First-principles data

Task: estimate the SevenNet-l3i5 (machine-learned potential) result for Y2Sc3GaN6 (P3m1).
Answer: lowest optical phonon at the zone centre (negative if imaginary) 75.25 cm⁻¹

Q: What does DFT (PBEsol) give for CdSn2Te3 (P-3m1)?
A: The formation energy is -0.29 eV per atom.

Task: estimate the HSE06@PBE result for Si3C5 (P-43m) (-2.25% biaxial strain in the (001) plane).
Answer: calculated smallest direct gap 2.079 eV

Q: What does HSE06@PBE give for pyrite-type MgTe2 (Pa-3) (-1.5% biaxial strain in the (111) plane)?
A: The calculated smallest direct gap is 1.664 eV.